DFT results

crystal & space group & system & theory & E$_{form}$ [eV per atom] & experiment \\
\hline
CaMn4O8 & C2/m & - & r2SCANh & -2.2 & - \\
MgV2B6 & P6/mmm & - & DFT (r2SCAN) & -0.6 & - \\
Fe$_8$C & I4/mmm & - & DFT (r2SCAN) & 0.1 & - \\
NaFeAlH$_6$ & F-43m & - & DFT-PBE & 0.1 & - \\
AgCuF$_7$ & Imma & - & DFT-PBE & -1.0 & - \\
Na2(N3)I & P21/c & - & r2SCAN+rVV10 & -0.6 & - \\
CuCl2 & C2/c & - & r2SCAN+rVV10 & -0.8 & CuCl2 (α): formation enthalpy = -217.99 kJ/mol (298.15 K) \\
TcAlSi & P4/nmm & - & DFT (r2SCAN) & -0.7 & - \\
ScIr$_3$Si$_2$ & Imma & spin-restricted & DFT (r2SCAN) & -0.9 & - \\
Lu7Ir2S2 & Imm2 & - & DFT-PBE & -1.1 & - \\
BaOsIr$_5$P$_2$ & P4/mmm & - & DFT (r2SCAN) & -0.5 & - \\
IrO3 & R-3c & - & r2SCAN+rVV10 & -0.7 & - \\